Calculated properties

Crystal  Space group  Functional  Shear modulus G [GPa]  E [GPa]
Cu3Au2O6  #5  r²SCAN  24  68
Gd4Ga2O  I4/mmm  r²SCAN  40.9  103
Pr4CoIr3O14  #166  r²SCAN+U  73  192
BeB2C2  #62  r²SCAN  150  357
NiZrF6  #148  r²SCAN  25.4  48
Th2NiC2  #139  r²SCAN  55  145
TiPtAs  #62  r²SCAN  53  144
Os2TiAl  #225  r²SCAN  122  317